Calculated properties

Q: What does DFT (r2SCAN) give for monoclinic BaPt(AsO4)2 (C2/m, no. 12)?
A: The electrons per atom (filled shells, As 4p) is 1.2, the band centre from the valence band top (filled shells, As 4p) is -5.63 eV, the electrons per atom (filled shells, O 2p) is 5.0 and the band centre from the valence band top (filled shells, O 2p) is -3.57 eV.